Computed values

According to r2SCAN+rVV10, the (110) surface of Tl4S3 (P21/c) (ending in 3 Tl over TlS2) has a γ_surf of 0.30 J/m2.
At the r2SCAN with HSE06 band edges level, O on F's site in BaAgSF (P4/nmm) (in the growth that favours it most) (remark: further charges may be stable) shows an energy of formation for net charge 0 with the electron chemical potential at the VBM of 2.03 eV and an energy of formation for net charge -1 with the electron chemical potential at the VBM of 2.30 eV.
At the r2SCAN with HSE06 band edges level, a nitrogen dopant on an oxygen site in K2TeO3 (potassium tellurate(IV)) (P-3) shows a (1−/0) defect level above the top of the valence band of 2.58 eV and a (1−/0) defect level below the bottom of the conduction band of 2.18 eV.
According to r2SCAN+rVV10 with HSE06 band edges, an antimony dopant on a selenium site in BiIn2Se4 (P4/nnc) has a (2+/3+) defect level above the top of the valence band of 0.35 eV, a (2+/3+) defect level below the bottom of the conduction band of 1.94 eV, a (1+/2+) defect level above the top of the valence band of 0.38 eV, a (1+/2+) defect level below the bottom of the conduction band of 1.91 eV, a (1−/0) defect level above the top of the valence band of 0.77 eV and a (1−/0) defect level below the bottom of the conduction band of 1.52 eV.